Computed values

With B3LYP-D4/C-PCM with 12 explicit outer waters, we obtain for aqueous [Cu(NH2OH)2(H2O)4]²⁺ (octahedral, doublet, ligand bound by 1 O on N and 1 amine N, protonated at O on N and amine N; ligand, in any protonation state: hydroxylamine) a mean bond length from Cu to the ligand's O on N of 2.003 Å, an average Cu–N(amine) bond length of 2.049 Å, an average Cu–O_w bond distance of 2.252 Å, a number of solute–outer water hydrogen bonds with the solute as donor of 11 and a hydrogen-bond number N_HB (donor: outer waters, acceptor: solute) of 4.